Simulation summary

We ran MACE-MPA-0 (machine-learned potential) on cubic ZnY3C in Pm-3m (remark: without LO-TO splitting) and found that its highest optical phonon frequency at Γ is 288 cm^-1.

We ran PBEsol on trigonal Cs2Y2S3Te in P3m1 (-3% (0001) biaxial strain) (remark: without LO-TO splitting) and found that its highest optical phonon frequency at Γ is 300 cm^-1.

When VWSi2C4 in P3m1 (on the lattice of NbWSi2C4) is calculated with PBEsol (remark: without LO-TO splitting), the highest optical phonon frequency at Γ is 734 cm^-1.

When hexagonal Co2Ge in P6_3/mmc is calculated with PBEsol (remark: without LO-TO splitting), the highest optical phonon frequency at Γ is 324 cm^-1.

We ran r2SCAN on cubic ordered Zr0.75Ti0.25O2 in P-43m (biaxially strained by +1.6% in the (001) plane, cell otherwise fixed) (remark: without LO-TO splitting) and found that its highest optical phonon frequency at Γ is 724 cm^-1.

We ran SevenNet-l3i5+D3(BJ) (machine-learned potential) on orthorhombic Sr2Mg3O5 in Immm (+1.6% strain along [001], no Poisson relaxation) (remark: without LO-TO splitting) and found that its highest optical phonon frequency at Γ is 558 cm^-1.

When trigonal Ga6N2P3As in P3m1 (+2% (0001) biaxial strain) is calculated with MACE-MPA-0 (machine-learned potential) (remark: without LO-TO splitting), the highest optical phonon frequency at Γ is 510 cm^-1.

When rhombohedral LiTi2IO6 in R3 is calculated with PBEsol (remark: without LO-TO splitting), the highest optical phonon frequency at Γ is 738 cm^-1.

When ZrZnCu4 in F-43m (on the lattice of ZrAuCu4) is calculated with r2SCAN (remark: without LO-TO splitting), the highest optical phonon frequency at Γ is 331 cm^-1.

We ran HSE06 on tetragonal PdCu2Al3 in P4/mmm (remark: without LO-TO splitting) and found that its highest optical phonon frequency at Γ is 318 cm^-1.

We ran HSE06 on cubic TiNbVW in F-43m (-1.5% (001) biaxial strain) (remark: without LO-TO splitting) and found that its highest optical phonon frequency at Γ is 235 cm^-1.

When orthorhombic S in Cmcm (at 6 gigapascals) is calculated with LDA (remark: without LO-TO splitting), the highest optical phonon frequency at Γ is 698 cm^-1. Experimentally, S (orthorhombic (rhombic), Fddd) at ambient pressure has a highest zone-centre phonon of 473 cm⁻¹ (polycrystal, 300 K, Raman-active Ag internal mode, Raman scattering).

When tetragonal CaSc2Ni3 in P4/mmm is calculated with r2SCAN (remark: without LO-TO splitting), the highest optical phonon frequency at Γ is 262 cm^-1.

We ran HSE06 on orthorhombic MnPt2 in Immm (remark: not the ground state; without LO-TO splitting) and found that its highest optical phonon frequency at Γ is 207 cm^-1.

We ran MACE-MPA-0 (machine-learned potential) on orthorhombic LuSi in Cmcm (fixed HfSi cell) (remark: without LO-TO splitting) and found that its highest optical phonon frequency at Γ is 432 cm^-1.

We ran PET-MAD-S 1.6 (machine-learned potential) on monoclinic Ag2CuGaF6 in C2/m (remark: without LO-TO splitting) and found that its highest optical phonon frequency at Γ is 576 cm^-1.